Computed values

Q: What does PBE give for Cu₂PbP₂Cl₂ (space group Fmm2) (remark: doubtful)?
A: The lattice parameter c is 12.84 Å.

Q: What does PBEsol give for L10 NiFe (space group P4/mmm) (+1% uniaxial strain along [100])?
A: The lattice parameter c is 3.515 Å, the density is 8.796 g/cm³, the average distance from each atom to its closest neighbor is 2.469 Å, the minimum first-shell coordination distance d_min of Ni is 2.469 Å and the largest Ni–ligand distance in the first coordination shell is 2.492 Å.
When unstrained NiFe (tetrataenite, P4/mmm) is measured, a = 2.533, c = 3.582 Å (X-ray diffraction) and the density is 8.28 g/cm³.

Q: What does PBE give for scandium aluminum nitride (Sc₃Al₂N₅) (space group R-3m) (+1% biaxial strain in the (11-20) plane)?
A: The lattice parameter c is 38.05 Å, the density is 4.105 g/cm³, the average distance from each atom to its closest neighbor is 2.169 Å, the minimum first-shell coordination distance d_min of Sc is 2.227 Å, the largest Sc–ligand distance in the first coordination shell is 2.237 Å and the ε_⊥ (normal to the (11-20) plane) is -0.464 %.

Q: What does PBEsol give for InAlAsSb (space group P3m1) (-0.75% biaxial strain in the (10-10) plane)?
A: The lattice parameter c is 7.030 Å, the density is 4.962 g/cm³, the average distance from each atom to its closest neighbor is 2.549 Å, the minimum first-shell coordination distance d_min of Sb is 2.645 Å, the largest Sb–ligand distance in the first coordination shell is 2.805 Å and the ε_⊥ (normal to the (10-10) plane) is 0.563 %.

Task: estimate the PBE+D3(BJ) result for CuPS2 (space group Pnma) (remark: doubtful).
Answer: lattice parameter c 14.07 Å

Q: What does PBE give for NiPd (space group P-3m1) (-1.5% uniaxial strain along [11-20])?
A: The lattice parameter c is 12.88 Å, the density is 10.35 g/cm³, the average distance from each atom to its closest neighbor is 2.549 Å, the minimum first-shell coordination distance d_min of Pd is 2.632 Å, the largest Pd–ligand distance in the first coordination shell is 2.842 Å and the mean lateral strain ε_lat is 0.489 %.

Q: What does PBEsol give for barium titanium tin oxide (Ba₂TiSnO₆) (space group P4/mmm) (+2% uniaxial strain along [100])?
A: The lattice parameter c is 4.051 Å, the density is 6.595 g/cm³, the average distance from each atom to its closest neighbor is 2.172 Å, the minimum first-shell coordination distance d_min of Ba is 2.855 Å, the largest Ba–ligand distance in the first coordination shell is 2.923 Å and the mean lateral strain ε_lat is -0.448 %.

Task: estimate the PBEsol result for MoSi2-type AlAu2 (space group I4/mmm) (remark: doubtful).
Answer: lattice parameter c 8.834 Å

Q: What does PBEsol give for rhenium molybdenum oxide (ReMoO₆) (space group P4/mmm) (-1% uniaxial strain along [100])?
A: The lattice parameter c is 7.548 Å, the density is 5.926 g/cm³, the average distance from each atom to its closest neighbor is 1.863 Å, the minimum first-shell coordination distance d_min of Mo is 1.863 Å, the largest Mo–ligand distance in the first coordination shell is 1.924 Å and the mean lateral strain ε_lat is 0.077 %.

Q: What does PBEsol give for K2PtH4 (space group I4/mmm) (-0.8% uniaxial strain along [100])?
A: The lattice parameter c is 7.701 Å, the density is 3.707 g/cm³, the average distance from each atom to its closest neighbor is 1.980 Å, the minimum first-shell coordination distance d_min of K is 2.801 Å, the largest K–ligand distance in the first coordination shell is 2.808 Å and the mean lateral strain ε_lat is 0.216 %.

Task: estimate the PBE result for intermetallic Fe₂Co₃Ag₃ (space group P4mm) (+1.2% uniaxial strain along [100]).
Answer: lattice parameter c 7.229 Å, density 9.114 g/cm³, average distance from each atom to its closest neighbor 2.535 Å, minimum first-shell coordination distance d_min of Co 2.398 Å, largest Co–ligand distance in the first coordination shell 2.777 Å and mean lateral strain ε_lat -0.470 %

Q: What does PBEsol give for scandium indium gallium nitride (ScInGaN₃) (space group P3m1) (-1.6% biaxial strain in the (10-10) plane)?
A: The lattice parameter c is 7.514 Å, the density is 6.931 g/cm³, the average distance from each atom to its closest neighbor is 2.171 Å, the minimum first-shell coordination distance d_min of In is 2.262 Å, the largest In–ligand distance in the first coordination shell is 2.301 Å and the ε_⊥ (normal to the (10-10) plane) is 1.278 %.